Computed values

MgYAuPb (space group F-43m), -1% equibiaxial strain in (001) by GGA-PBE → calculated Eg 0.00 eV
WMo3SSe7, sheet, +2% biaxial strain in its plane by Stillinger-Weber (force field) → E(ε) − E(0) 10.20 meV atom⁻¹, mean normal membrane stress (tension positive) 2.515 N/m